DFT results

| Crystal | Symmetry | Functional | Remark | Excess enthalpy over a mechanical mixture of Immm Pb3Mg2Se2Te3 and Immm Sn3Mg2Se2Te3 [meV atom⁻¹] |
|---|---|---|---|---|
| SnPb2Mg2Se2Te3 | Imm2 | PET-MAD-S 1.6 (machine-learned potential) | doubtful: the cell and its end members may not have kept one structure | 2.249 |